| Crystal | Space group | Case | Method | Remark | Result |
|---|---|---|---|---|---|
| Sn3Ge4 | Cm | neutral Sn vacancy (site 1 of 6), 42-atom cell | LDA | - | theoretical gap between filled and empty levels 0.000 eV |
| AmOCl(1 0 1) slab | P4/nmm | d_slab = 13.6 Å | r²SCAN | - | surface energy 0.89 J/m² |
| nickel germanide (Ni2Ge) | P63/mmc | As_Ni (11-fold site), 1-in-24 replacement | PBEsol | - | lattice constant a 4.003 Å; lattice constant c 5.055 Å; mean distance from the doped site to its 11 nearest neighbours 2.558 Å; change in volume per atom 2.394 % |
| In-Sn-Bi compound In9Sn2Bi | P4/mmm | neutral V_In (site 4 of 4), vs. pure elements, 24 atoms/cell | PET-OMat-S (machine-learned potential) | doubtful: it relaxed to a cell whose proportions differ from the given one's by over 8% | formation energy 0.28 eV |
| Mn-Co-Ni compound Mn4Co3Ni | I4/mmm | (1 0 0) slab, d_slab = 6.0 Å | r2SCAN+rVV10 | doubtful: it includes the strain energy of another functional's geometry | surface energy 2.66 J/m² |
| vanadium palladium nickel germanide (VPd2NiGe2) | P21/m | (1 0 0) slab, d_slab = 6.2 Å | HSEsol | - | density of states within about 0.2 eV of the Fermi level 0.484 states/eV per atom |
| vanadium molybdenum oxide (VMoO5) | P4/n | Sb_V, 1-in-4 replacement | optB88-vdW | - | net spin moment of the cell 2 μB; largest spin moment on one atom 0.688 μB |
| SrGeSe3 | C2/m | (001) surface, 14.1 Å film | HSE06 | - | theoretical band gap 2.35 eV |